| Compound | System | Method | d(H–Mg) for the 6 closest Mg atoms [Å] | H–Mg bond-stretching force constant (6 nearest Mg neighbours) [eV/Å²] |
|---|---|---|---|---|
| B1 magnesia | hydrogen on the oxygen site, in the q = +1 charge state | HSE06 | 2.19 | -0.4 |